Computed values

At the r²SCAN+rVV10 level, Cs2PtAs2S6 (space group P-3) shows a hole eff. mass (ab plane) of 1.1 mₑ and a hole effective mass along the c axis of 14 mₑ.
According to DFT-r2SCAN, monoclinic K(H2SO4)(HSO4) (space group No. 14) has an effective mass of holes in the b direction of 11 mₑ and a hole effective mass at 4° from the a* axis of 30 mₑ.
According to r²SCAN+U, monoclinic Sr2CoTaO6 (space group No. 12) has a hole effective mass m_h* at 11° from [001] of 4.1 mₑ and a m_h* perpendicular to that direction of 4.1 mₑ.
According to r²SCAN+U, Sr4CrRuO8 (space group Cmmm) has a hole effective mass along the a axis of 1.7 mₑ, a hole effective mass along the c axis of 2.3 mₑ and an effective mass of holes in the b direction of 5.6 mₑ.